DFT results

NiAl in Pm-3m, No. 221, ledge along [001] on the (110)-oriented surface, 1 ML high, unreconstructed by r2SCAN+rVV10 on rescaled PBEsol geometries (remark: not checked against measurements; fitted to a few narrow terraces) -> prefactor A of the repulsive energy per unit length A/w² between steps a distance w apart 563 meV Å
Al in Fm-3m, No. 225, A-type step on the (111) surface, 1 ML high, unreconstructed by r2SCAN+rVV10 on rescaled PBEsol geometries (remark: not checked against measurements; not converged with the slab's thickness or the k-mesh; not resolved from the numerical error) -> prefactor A of the repulsive energy per unit length A/w² between steps a distance w apart 215 meV Å